DFT results

At the PBE0-D3(BJ)//ωB97X-D3(BJ) level, the gas-phase dissociation SbH2I → SbH2 + I (remark: not checked against measurements) shows a 0 K bond dissociation energy of 2.15 eV.